Simulation summary

r²SCAN+rVV10 run on Sb4Se3S3 in Pmc21 finished: volume = 26 Å^3/atom
r²SCAN+U and HSE06 run on SrLaMnTaO6 in Pc finished: static dielectric constant κ = 27
HSE06 + spin-orbit coupling run on La2W2O9 in P-1, electrons finished: maximum power factor divided by relaxation time at 300 K = 5.6 ×10¹⁰ W/(m K² s), maximum power factor divided by relaxation time at 600 K = 5.4 ×10¹⁰ W/(m K² s), maximum power factor divided by relaxation time at 900 K = 4.5 ×10¹⁰ W/(m K² s)
r2SCAN run on Ga2GeO4 in Ama2, absolute temperature 600 K finished: ω at 50% κph accumulation (100 nm grains) = 53 cm-1, ω at 90% κph accumulation (100 nm grains) = 174 cm-1
r2SCAN run on high-pressure clinoenstatite (MgSiO3) in C2/c, absolute temperature 600 K finished: median phonon MFP for thermal transport = 13 nm, κ-weighted median phonon speed = 4.7 km/s, median lifetime of heat-carrying phonons = 2.5 ps
r²SCAN + spin-orbit coupling run on Sr3SiO5 in I4/mcm, n-type carriers finished: 900 K Seebeck coefficient when doped to 1e+18 carriers per cubic centimeter = -686 μV/K, 900 K Seebeck coefficient when doped to 1e+19 carriers per cubic centimeter = -489 μV/K, 900 K Seebeck coefficient when doped to 1e+20 carriers per cubic centimeter = -301 μV/K, 900 K Seebeck coefficient when doped to 1e+21 carriers per cubic centimeter = -140 μV/K
r²SCAN + spin-orbit coupling run on K2P3 in Fmmm (remark: The undoped crystal's own electrons and holes change the coefficient by 10 μV/K or more up to 10¹⁸ per cm³ at 900 K, and the second set's often at heavier doping and lower temperature too. Those values hang on the gap, and on giving electrons and holes the same relaxation time. r2SCAN usually makes a gap too narrow. HSE06 gives these bands a gap of 1.28 eV) finished: intrinsic carrier density at 600 K = 1e+16 cm⁻³, intrinsic carrier density at 900 K = 4.4e+17 cm⁻³
r2SCAN run on CrB-type HfAl finished: resistivity ρa at T = 300 K = 15 uOhm cm, b-axis resistivity at 300 K = 41 uOhm cm, c-axis resistivity at 300 K = 35 uOhm cm